With r²SCAN, we obtain for an added Cu atom in a-Sc2O3 (charge +1, Fermi level at mid-gap, mean over cells' lowest sites) (remark: not checked against measurements; a learned potential made the glass) a solution energy (against bulk Cu) of 0.87 eV and a solution energy (against a free Cu atom) of -3.03 eV.
With RPBE + transition-state theory with r²SCAN vibrations, we obtain for Si–vacancy pair on the Ta sublattice in TaSi2 in P6222 (remark: the same calculation in r2SCAN missed its lab check on diffusion in compounds; a lower path may exist) a log10 of the defect's own diffusion coefficient in cm²/s at 300 °C (in the basal plane) of -41.4.
With PBE0-D3(BJ)//ωB97X-D3(BJ), we obtain for gaseous Ta(NEt)F3 (name: (ethylimido)trifluorotantalum) (remark: not checked against measurements) a vertical ionization energy of 9.79 eV, an adiabatic ionization energy of 9.14 eV, an adiabatic electron affinity of 0.58 eV and an anion vertical detachment energy of 2.03 eV.
With r²SCAN, we obtain for an O atom (bonded to 1 In and 2 Ga at 1.84 to 2.04 Å) in In-Ga-O in the amorphous phase (In:Ga at. ratio 1:2) (defect-free, quenched sample 1) (remark: such values missed their lab check; a learned potential made the glass) a quadrupole coupling C_Q of ¹⁷O of 4.64 MHz and a field-gradient asymmetry η of 0.31.
With HSE06 ΔSCF on r²SCAN+rVV10 geometries, we obtain for a surface Hf atom (bonded to 4 F and 4 O; 2.2 Å below the adsorbate-free surface's top heavy atom) beside intact adsorbed hexafluoroacetylacetone (enol) on fluorinated m-HfO2(-111) at a coverage of 18.3 F atoms nm⁻² (coverage 0.76 per nm²) (remark: its lab check passed, but had no case like this; the surface is metastable, as it has a lower form; a bond of the surface opens; less sure for a transition metal in a compound) a core-level Hf 4f7/2 binding-energy shift (relative to the substrate's own line) of 1.13 eV.
With RPBE//r²SCAN+rVV10, we obtain for the reaction BCl3 → BCl2* + Cl* (dissociative adsorption) on bare Cu(111) (0.88 nm² cell) (remark: r2SCAN+rVV10 missed its lab check on barriers) an activation barrier (from the adsorbed state) of 0.20 eV, a transition-state energy (relative to the separated reactants) of 1.03 eV, a reverse barrier of 0.38 eV and an overall barrier (largest rise from any state to a later one) of 1.03 eV.
Calculations on an O vacancy in amorphous In-Ga-Zn oxide (In:Ga:Zn = 1:1:2) (mean over 5 sites with 2 Ga + 1 Zn around the O site, Fermi level at the conduction band minimum, against ½O2) with HSE (remark: a learned potential made the glass; not checked against measurements; some of its traps are shallow in r2SCAN, and may ionise in a larger cell) yield a formation energy (charge 0) of 3.78 eV.
With transition-state theory on rev-vdW-DF2//r²SCAN+rVV10, we obtain for the reaction Hf(NMe2)4 → C8H23HfN4* + H* (by C-H scission; Hf(NMe2)4 = tetrakis(dimethylamido)hafnium) at a full inhibitor layer of ethanol (bound by EtOH → C2H5O* + ½ H2; 6.7 per nm²) on bare W(110) (1.48 nm² cell, gas at 10 Pa) (remark: not checked against measurements; a product has no bond to the surface, and might desorb; an unconfirmed saddle; assumes that the H is carried off; its electronic state is in doubt; the inhibitors move aside, over an unknown barrier; with estimated vibrations) a log10 of the net rate per site in s⁻¹, ignoring competing reactions (150 °C) of -26.3, a log10 of the net rate per site in s⁻¹, ignoring competing reactions (250 °C) of -22.6 and a log10 of the net rate per site in s⁻¹, ignoring competing reactions (350 °C) of -20.0.
With r²SCAN+rVV10, we obtain for the reaction Si-O + HBr → Si-Br + H-O of one molecule with one Si-O bond in porous organosilicate glass (SiCOH) with two methyl groups to three Si (modelled as Si27C18O45H54) (at one 1.62 Å bond picked as typical, with the attacked Si bonded to 4 O, and the leaving O to 2 Si at an angle of 141° to the bond, with the molecule beside it, before it reacts) (remark: the glass is a bond-switching model) a Bader charge of the attacked Si of 3.27 e, a Bader charge of the leaving O of -1.64 e, a Bader charge of the molecule's Br of -0.25 e and a Bader charge of the transferred H of 0.22 e.
With LC-ωPBE-D3(BJ)/SMD//B3LYP-D4, we obtain for aqueous F⁻ attack on cluster-modeled low-k organosilicate (Si(OH)F2-CH3) with Si-C bond rupture (3 further explicit waters, etchant at 1 mol/L, associative path) (remark: this method missed its lab check; the change with temperature is unreliable) a log10 of the Eyring rate per bond in s⁻¹ (80 °C, 1 mol/L of etchant) of -12.5.
Calculations on an O atom (bonded to 1 H at 0.96 Å and 1 Si at 1.60 Å with an angle of 120°; 3.3 Å into the amorphous SiO2 from the interface at the Si face (0001) of 4H-SiC) in a stack of SiO2 on 4H-SiC(0001) and (000-1) with HSE (remark: one small model of the interface) yield an intrinsic-atomic-orbital (IAO) charge of O (ground state) of -0.85 e.
With r²SCAN-D4//ωB97X-D3(BJ), we obtain for the gas-phase dissociative electron attachment e⁻ + Hf(OEt)4 → Hf(OEt)3 + OEt⁻ (remark: not checked against measurements) a thermochemical threshold energy at 0 K of 3.33 eV.
Calculations on a SrTiO3-based perovskite alloy with 1 La on the Sr sublattice and 1 Al on the Ti sublattice per 4 formula units (lowest arrangement found, (110) film clamped to the lattice of SrRuO3, space group P1) with r²SCAN+rVV10 (remark: not checked against measurements; for one orientation of the dopants; its symmetry isn't settled) yield a share of O in the valence band edge of 0.97 and a share of Ti in the conduction band edge of 0.96.
Calculations on a Si dangling bond (backed by three Si, a centre of the Pb family) near the interface of Si(001) surface covered with Si2N2O (0.8 Å into the Si from interface 1, total charge 0, reaction: Si-H + HF → Si-F + H2) with r²SCAN+rVV10 (remark: one path at one site in one model; an end point may not be fully relaxed; not checked against measurements) yield a forward barrier of 0.34 eV, a reverse barrier of 1.24 eV and a reaction energy (final less initial state) of -0.90 eV.
With r²SCAN on r²SCAN+rVV10 geometries, we obtain for a C atom (in C7H11Ru; bonded to 2 H, C and Ru; one of 2 alike) of the adsorbed product of the step O-H* + Ru(EtCp)(dmpd) → O-Ru(dmpd)* + EtCpH (dmpd = 2,4-dimethylpentadienyl) on silanol-terminated SiO2 (α-cristobalite, (101) face) with 4.9 single ≡Si–OH sites per nm² (coverage 0.61 per nm²) (remark: the product may have lower forms) a Bader charge of C (ground state) of -0.08 e, a Bader charge of C (with the core hole, counting its charge) of -1.17 e, an adsorbate's gain of Bader electrons with the core hole (which overstates the charge transfer) of 0.16 and a range of the initial-state C 1s shifts over the like atoms (highest less lowest) of 0.19 eV.
With RPBE at r²SCAN's lattice, we obtain for the carbon-carbon pair (C_N–C_N) in sinoite (Si2N2O) (charge +2, C1 symmetry, local vibrational mode: the 2nd highest of 2, mainly a stretch of Si-C, in a phonon gap) (remark: its lab check passed, but had no case like this; the structure may be metastable in r2SCAN; may lie within the host's longitudinal optical band) a harmonic wavenumber of 779 cm-1.
With r²SCAN, we obtain for an O atom (bonded to 3 Ga; 3.17 Å from the defect) at an O vacancy (charge +2; the missing O was bonded to 3 Ga; nearest metals Ga at 1.7 Å, Ga at 2.0 Å, Ga at 2.0 Å, Ga at 3.0 Å and Ga at 3.5 Å) in amorphous Ga2O3 (remark: not checked against measurements; a learned potential made the glass; includes a lasting rearrangement of the glass; without the cell's charged background, about 0.2 eV higher per unit of positive charge; with the core hole its sign may differ) an initial-state O 1s binding-energy shift (relative to its element's mean in the defect-free film) of -0.19 eV and an initial-state O 1s binding-energy shift (relative to the same atom without the defect) of -0.32 eV.
Calculations on gaseous Zn(OH)(dmap) (name: (1-dimethylamino-2-propoxo)(hydroxo)zinc) with r²SCAN-D4//ωB97X-D3(BJ) (remark: not checked against measurements) yield a vertical ionization energy of 8.28 eV and an adiabatic ionization energy (the cation is rearranged) of 7.68 eV.
With ωB97X-D3(BJ), we obtain for gaseous AlH(NMe3) (name: hydrido(trimethylamine)aluminium) a zero-point energy of 3.515 eV.
Calculations on substitutional As on the Ge site at the (111) extrinsic stacking fault in Ge in Fd-3m (charge +1) with r²SCAN (VASP) yield a Bader charge of As (on the site nearest the fault plane) of -0.4 e, a shortest As-Ge distance (on the site nearest the fault plane) of 2.502 Å, a displacement of As off its site (on the site nearest the fault plane) of 0.01 Å, a Bader charge of As (far from the fault) of -0.4 e, a shortest As-Ge distance (far from the fault) of 2.506 Å and a displacement of As off its site (far from the fault) of 0.00 Å.
Calculations on the reaction HCO* → CO* + H* on N-terminated ε-TaN(10-11) with harmonic transition-state theory on r²SCAN+rVV10//rev-vdW-DF2 (remark: the same calculation in rev-vdW-DF2 missed its lab check on barriers; the saddle has no imaginary mode on a rigid slab; the barrier may be too low, as DFT didn't follow the whole path) yield a log10 of the forward rate constant in s⁻¹ (200 °C) of -2.8, a log10 of the forward rate constant in s⁻¹ (300 °C) of 0.2, a log10 of the forward rate constant in s⁻¹ (400 °C) of 2.2 and a log10 of the backward rate constant in s⁻¹ (300 °C, per site at unit coverages) of 4.1.
Calculations on the nitrogen-on-oxygen substitutional defect in InGaZnO4 (amorphous, 3 K/ps cooling) (at an O site originally bonded to Ga at 1.89 Å, Ga at 1.89 Å, Ga at 1.92 Å) with HSE (remark: a learned potential made the glass; not checked against measurements, and a related check on crystals missed; one site in one model; includes a lasting rearrangement of the glass) yield a transition level above valence band (+1/-1) of 1.75 eV.
With LAK + Landauer transport, we obtain for the Σ49 (853)[-111] symmetric tilt grain boundary in fcc Al (remark: the same calculation in r2SCAN missed its lab check) a specific resistance of 0.381 fΩ m², a mean electron reflection probability of 34.4 % and a Landauer conductance per area of 0.9025 ×10¹⁵ S/m².
With rev-vdW-DF2//r²SCAN+rVV10, we obtain for the reaction O-H* + HfCl4 → O-HfCl3* + HCl (first ligand exchange) on hydroxylated α-Al2O3(0001), with 5.1 terminal OH and 5.1 bridging OH per nm² (1.37 nm² cell) (remark: not checked against measurements; includes a rearrangement of the surface; other bonds change too) an adsorption energy before reaction (negative if bound) of -1.83 eV.
Calculations on thermal AB-cycle ALD of WSi2 (A = WF6, B = SiH4) on Si-terminated tetragonal WSi2(112) (doses: 10 Pa for 2 s then 100 Pa for 10 s, with 5 s purges) with a mean-field microkinetic model on r²SCAN+rVV10//rev-vdW-DF2 (worse than guessing on published processes) (remark: this model missed its lab check; some by-products' volatility is assumed; saturation is unsure, as dense layers rebuild the surface; no growth of WSi2; that may be false, as this functional puts deposition too far uphill) yield a net Si growth per cycle (100 °C) of 0.00 atoms/nm² and a net W growth per cycle (100 °C) of 0.00 atoms/nm².
With ωB97M-V//ωB97X-D3(BJ), we obtain for gaseous HfEt(NMe2)2 (name: bis(dimethylamido)(ethyl)hafnium) (remark: not checked against measurements; more diffuse functions might bind the anion more) an adiabatic electron affinity of 0.18 eV and an anion vertical detachment energy of 0.19 eV.
With r²SCAN+rVV10 + harmonic transition-state theory on rescaled rev-vdW-DF2 geometries and vibrations, we obtain for inward hopping of C at the Si termination of Mo3Si(110) (1.5 C atoms/nm², from its most stable site on the surface to that up to 2.15 Å deep) (remark: not checked against measurements) a log10 of the rate constant in s⁻¹ (200 °C) of 4.5, a log10 of the rate constant in s⁻¹ (300 °C) of 6.0 and a log10 of the rate constant in s⁻¹ (400 °C) of 7.0.
Calculations on the surface step H2O* + Cl* → HCl* + OH* on the Al/Co-terminated (110) face of CoAl with optB88-vdW//rev-vdW-DF2 (remark: not checked against measurements) yield a reaction energy (each species adsorbed separately) of 0.81 eV.
With r²SCAN, we obtain for the Shockley partial of 90° character in AlSb in F-43m (Burgers vector 1/6⟨112⟩, line along ⟨110⟩, glide plane (111), core structure: glide set, with the double-period reconstruction, dipole array with cores 21 Å apart) (remark: not checked against measurements) a smallest bond angle (at the Sb core) of 95 degrees, a largest bond angle (at the Sb core) of 133 degrees, a lowest change in an atom's Voronoi volume from the bulk (at the Sb core) of -5.6 % and a highest change in an atom's Voronoi volume from the bulk (at the Sb core) of 7.9 %.
With rev-vdW-DF2, we obtain for solid Zn2(C7H12NS2)4 (C7H12NS2 has SMILES S=C([S-])N1CCCCCC1) (molecular crystal, space group P21/c, 2 formula units per primitive cell) a density of 1.583 g/cm³ and a lattice constant along the unique axis of 10.237 Å.
Calculations on a Zn atom (bonded to 4 O; 3.43 Å from the defect) at interstitial H (charge -1; as H on metal; nearest metals In at 1.8 Å, Ga at 2.4 Å, In at 2.6 Å, In at 3.2 Å and Zn at 3.4 Å) in amorphous In-Ga-Zn oxide (In:Ga:Zn = 2:1:1) with r²SCAN (remark: not checked against measurements; a learned potential made the glass; usually not the lowest form at this charge; includes a lasting rearrangement of the glass; without the cell's charged background, about 0.2 eV higher per unit of positive charge; with the core hole its sign may differ) yield an initial-state Zn 1s binding-energy shift (relative to its element's mean in the defect-free film) of 0.17 eV and an initial-state Zn 1s binding-energy shift (relative to the same atom without the defect) of 0.12 eV.
Calculations on the nitrogen-nitrogen pair (N_O–N_O) in B4 ZnO (charge +1, spin 1/2, about C1 symmetry, nucleus: O with 4 Zn at 1.92 to 1.98 Å, 3.82 Å from the atom with the most spin) with r²SCAN on HSE06 geometries (remark: this charge is never the stable one; in a test radical the isotropic part was over 25% off the all-electron value) yield an isotropic ¹⁷O hyperfine coupling a of -19.5 MHz and an axial ¹⁷O hyperfine coupling b (A∥ = a + 2b) of -2.82 MHz.